Calculations on a defect pair of a P dopant on a Si site and a Sn dopant on a Si site in α-quartz silica (charge 0, C1 symmetry, atom: the defect's P, with 4 O as neighbours) with r²SCAN yield an on-site IFC along the stiffest principal axis (rest of the lattice fixed) of 75.4 eV/Å², an on-site IFC (intermediate axis, other atoms fixed) of 61.8 eV/Å² and an on-site IFC (softest axis, other atoms fixed) of 59.1 eV/Å².
Calculations on a Mg interstitial in c-silicon (charge +1, Td symmetry, atom: the defect's Mg, with 10 Si as neighbours) with r²SCAN (remark: a nearby empty level may soften the modes too much; may depend on the cell's size and k-points) yield an on-site IFC along the stiffest principal axis (rest of the lattice fixed) of 8.84 eV/Å², an on-site IFC (intermediate axis, other atoms fixed) of 8.67 eV/Å² and an on-site IFC (softest axis, other atoms fixed) of 8.64 eV/Å².
Calculations on a defect pair of a P dopant on a Si site and a Ti dopant on a Si site in β-silicon nitride (charge -2, C1 symmetry, atom: the defect's P, with 3 N as neighbours) with r²SCAN yield an on-site IFC along the stiffest principal axis (rest of the lattice fixed) of 34.2 eV/Å², an on-site IFC (intermediate axis, other atoms fixed) of 25.9 eV/Å² and an on-site IFC (softest axis, other atoms fixed) of 19.9 eV/Å².
With r²SCAN, we obtain for a defect pair of a Li dopant on a Zn site and a H interstitial in cubic zinc selenide (charge 0, C3v symmetry, atom: the defect's Li, with 1 H and 3 Se as neighbours) (remark: the cell may be too small) an on-site IFC along the stiffest principal axis (rest of the lattice fixed) of 5.10 eV/Å², an on-site IFC (intermediate axis, other atoms fixed) of 5.08 eV/Å² and an on-site IFC (softest axis, other atoms fixed) of 0.56 eV/Å².
With r²SCAN, we obtain for a defect pair of a N dopant on an O site and a Si dopant on a Zr site in m-zirconia (charge +2, at a 3-fold site of O, C1 symmetry, atom: the defect's N, with 1 O, 1 Si and 1 Zr as neighbours) an on-site IFC along the stiffest principal axis (rest of the lattice fixed) of 33.5 eV/Å², an on-site IFC (intermediate axis, other atoms fixed) of 22.1 eV/Å² and an on-site IFC (softest axis, other atoms fixed) of 7.95 eV/Å².
With r²SCAN, we obtain for a defect pair of a substitutional S dopant and an O interstitial in diamond-cubic germanium (space group #227) (at the measured lattice, charge +2, Cs symmetry, atom: the defect's S, with 4 Ge and 1 O as neighbours) an on-site IFC along the stiffest principal axis (rest of the lattice fixed) of 9.96 eV/Å², an on-site IFC (intermediate axis, other atoms fixed) of 5.45 eV/Å² and an on-site IFC (softest axis, other atoms fixed) of 4.88 eV/Å².
With r²SCAN, we obtain for a defect pair of an Al dopant on a Sc site and a F dopant on an O site in cubic scandium oxide (charge 0, C1 symmetry, atom: the defect's Al, with 5 O and 1 F as neighbours) an on-site IFC along the stiffest principal axis (rest of the lattice fixed) of 18.4 eV/Å², an on-site IFC (intermediate axis, other atoms fixed) of 15.1 eV/Å² and an on-site IFC (softest axis, other atoms fixed) of 12.1 eV/Å².
With r²SCAN, we obtain for a defect pair of an Al dopant on a Hf site and a C dopant on an O site in ordered Hf0.5Zr0.5O2 (space group #7) (polar orthorhombic phase, Hf and Zr in alternate (001) planes, charge +3, at a 3-fold site of O, C1 symmetry, atom: the defect's C, with 2 O and 1 Al as neighbours) an on-site IFC along the stiffest principal axis (rest of the lattice fixed) of 57.1 eV/Å², an on-site IFC (intermediate axis, other atoms fixed) of 49.9 eV/Å² and an on-site IFC (softest axis, other atoms fixed) of 11.8 eV/Å².
Calculations on a defect pair of a B dopant on a Si site and antisite C on the Si sublattice in 4H-silicon carbide (space group #186) (4H polytype, charge 0, C1 symmetry, atom: the defect's B, with 3 C as neighbours) with r²SCAN (remark: further local modes may be missing) yield an on-site IFC along the stiffest principal axis (rest of the lattice fixed) of 22.8 eV/Å², an on-site IFC (intermediate axis, other atoms fixed) of 22.2 eV/Å² and an on-site IFC (softest axis, other atoms fixed) of 11.9 eV/Å².
With r²SCAN, we obtain for N on O's site next to Si on Hf's site in HfO2 (space group Pca21) (charge +3, at a 3-fold site of O, C1 symmetry, atom: the defect's Si, with 4 O and 1 N as neighbours) an on-site IFC along the stiffest principal axis (rest of the lattice fixed) of 41.0 eV/Å², an on-site IFC (intermediate axis, other atoms fixed) of 30.9 eV/Å² and an on-site IFC (softest axis, other atoms fixed) of 22.8 eV/Å².